Simulation summary

[AM05] AuNiO2 (space group C2/c): density of states within about 0.2 eV of the Fermi level = 0.507 states/eV per atom, spin polarisation near the Fermi level = 5.22 %, largest spin moment on one atom = 0.576 μB
[vdW-DF-cx] Co₂Fe₂Ga₂NiPt (space group P4̄m2): density of states within about 0.2 eV of the Fermi level = 0.598 states/eV per atom, spin polarisation near the Fermi level = -49.72 %, largest spin moment on one atom = 2.751 μB
[PBEsol] AgCo₄ (space group R3̄m), on the lattice of Co4Cu: density of states within about 0.2 eV of the Fermi level = 0.864 states/eV per atom, spin polarisation near the Fermi level = -63.85 %, largest spin moment on one atom = 1.618 μB
[r²SCAN] Mn₃TaZr₂ (space group P4/mmm), +1.6% uniaxial strain along [001]: density of states within about 0.2 eV of the Fermi level = 1.142 states/eV per atom, largest spin moment on one atom = 3.040 μB
[PBEsol] Pd4InGa5 (space group Cm): density of states within about 0.2 eV of the Fermi level = 0.292 states/eV per atom
[LDA] F₆IrK₂ (space group P3̄m1): density of states within about 0.2 eV of the Fermi level = 0.803 states/eV per atom, spin polarisation near the Fermi level = -95.39 %, largest spin moment on one atom = 0.482 μB
[r²SCAN] Au₆CdPt (space group I4/mmm): density of states within about 0.2 eV of the Fermi level = 0.298 states/eV per atom, shear modulus (Hill average) = 20.96 GPa, Young's modulus (Hill average) = 60.13 GPa, elastic constant C11 = 173.2 GPa, elastic constant C12 = 144.1 GPa, elastic constant C13 = 144.5 GPa
[r2SCAN+SOC] NbPtSnTe₆ (space group R3), -1% biaxial strain in the (0001) plane: density of states within about 0.2 eV of the Fermi level = 0.447 states/eV per atom